Task: estimate the rev-vdW-DF2//r2SCAN+rVV10 result for the reaction CoCp(CO)2 → Co(C5H5)(CO)* + CO* (CoCp(CO)2 = dicarbonyl(cyclopentadienyl)cobalt) at a full inhibitor layer of butanethiol (bound by BuSH → C4H9S* + ½ H2; 5.7 per nm²) on bare Ru(0001) surface (supercell area of 1.57 nm²) (remark: not checked against measurements; a spectator ligand has slipped on or left its metal; the inhibitors move aside, over an unknown barrier; the top may be a constrained point on the way into the layer).
Answer: transition-state energy (relative to the separated reactants) 2.46 eV and activation barrier (from the adsorbed state) 2.79 eV

Q: What does r2SCAN-D4/SMD//B3LYP-D4 give for the reaction in which OH⁻, accompanied by N(CH3)4⁺, splits the Si–N bond of the silicon nitride model fragment SiF3-N(SiH3)2 in an aqueous medium (3 additional explicit water molecules, 1 M preassociated etchant, associative pathway) (remark: this method missed its lab check; no saddle was found, so a constrained structure stands in for it)?
A: The Gibbs energy of the first transition state relative to the separated reactants (Si-O forms and H transfer, 25 °C) is 28.2 kJ/mol.

Q: What does rev-vdW-DF2 give for S substituting for one Pt atom in the first layer of the Pt(111) surface (S displaced from the lattice site after relaxation) (remark: metastable, as the impurity lies lower away from the site)?
A: The height of S above the clean surface's top atoms is 1.38 Å, the displacement of S from the lattice site is 2.00 Å, the distance from S to the nearest Pt is 2.21 Å, the Bader charge of S is -0.05 e and the largest displacement of a host atom is 0.13 Å.

Task: estimate the LAK on r2SCAN geometries result for SnO2 (P42/mnm) with a substitutional bromine concentration of 1.7×10²¹ cm⁻³ (3.12% of the oxygen positions) (periodic array of neutral dopants, at the undoped r2SCAN lattice, site symmetry m, no spin-orbit coupling) (remark: not checked against measurements; another form is close in energy, and other methods may prefer it).
Answer: Fermi level above the conduction band edge 1.493 eV

Q: What does r2SCAN+rVV10 give for the band of the N-H stretch of weakly hydrogen-bonded NH bonded to three Ga (6 modes per cell) on GaN(10-10) with 1 ML NH2 atop surface Ga and 1 ML H atop surface N (one per site) (simulation cell of 1.0 nm²)?
A: The mean length of the stretching bonds is 1.027 Å, the Cartesian force constant between the bond's two atoms (along the bond) is 37.3 eV/Å² and the hydrogen-bond length from H to N is 2.27 Å.

Task: estimate the TASK on r2SCAN+rVV10 geometries result for a ferroelectric Pca2_1 Hf0.5Zr0.5O2(001) film sandwiched between Ti-terminated TiN(111) electrodes under short-circuit conditions (8 cation planes thick, ordered alloy, rock-salt TiN strained to fit the film, abrupt single-domain model, polarization counted from cubic fluorite, with Ti in place of all the outermost cations at its top interface, polarized toward the top interface) (remark: the same calculation in HSE06 missed its lab check; sensitive to spin; the film became distorted at an interface).
Answer: electron barrier (interface that the polarization points away from) 1.14 eV, electron barrier (interface that the polarization points toward) 0.68 eV, hole barrier (interface that the polarization points away from) 4.20 eV and hole barrier (interface that the polarization points toward) 4.65 eV

Task: estimate the r2SCAN ΔSCF result for an O atom (neighbours Zn at 1.95 Å (which has 4 O), Zn at 1.97 Å (5 O), Zn at 1.98 Å (3 O), In at 2.21 Å (4 O); 2.68 Å from the defect) at interstitial H (charge -1; as H on metal; nearest metals Zn at 1.6 Å, In at 2.0 Å, Zn at 2.8 Å, Zn at 3.5 Å and Zn at 3.6 Å) in amorphous In-Ga-Zn-O (In:Ga:Zn = 2:1:2) (remark: not checked against measurements; a learned potential made the glass; usually not the lowest form at this charge; without the cell's charged background, about 0.2 eV higher per unit of positive charge).
Answer: core-level O 1s binding-energy shift (relative to its element's mean in the defect-free film) -0.72 eV

Task: estimate the transition-state theory on CCSD(T)//PBE0-D3(BJ) result for the gas-phase reaction AlH2(tBu) → AlH + isobutane (remark: not checked against measurements).
Answer: log10 of the high-pressure rate constant in s⁻¹ (200 °C) -13.0, log10 of the high-pressure rate constant in s⁻¹ (300 °C) -8.5 and log10 of the high-pressure rate constant in s⁻¹ (400 °C) -5.3